{"compound": "SrI2", "space_group": "Pca21", "method": "r2SCAN+rVV10", "magnetic moment [Bohr magnetons per atom]": 0.0}
{"compound": "Hg2OF2", "space_group": "No. 12", "method": "HSE", "computed smallest valence-to-conduction band separation at the same k-point [eV]": 2.67}